| Compound | Symmetry | Case | Method | Remark | Work function [eV] |
|---|---|---|---|---|---|
| BaTlAs | P3m1, trigonal | (11-20) slab, t_film = 4.6 Å | DFT-HSE06 | - | 2.93 |
| BaGa2Si2 | Cmcm, orthorhombic | (100) slab, t_film = 4.3 Å | DFT-HSE06 | - | 3.18 |
| Pd3In | Pmmn, orthorhombic | (100) slab, t_film = 9.2 Å | mBEEF | - | 4.83 |
| SrIrIn2 | - | (001) film, about 8 Å thick, with Al for the outermost In | DFT-r2SCAN | doubtful | 3.75 |